{"compound": "bare Co(0001)", "system": "ordered monolayer of the alkyne C6H10 (R-C≡CH → RCC* + ½ H2, R = butyl), 3.81 molecules per nm², 1 per cell", "method": "r²SCAN+rVV10 on rev-vdW-DF2 geometries", "remark": "not checked against measurements; uncertain by about 0.2 μB", "change in spin moment of the ferromagnetic slab upon adsorption [μB per molecule]": -0.3}